Computed values

According to r2SCAN, Ba<sub>2</sub>BiScO<sub>6</sub> in No. 225 has a C<sub>11</sub> of 259 GPa, a C<sub>12</sub> of 77.1 GPa and a C<sub>44</sub> of 87.0 GPa.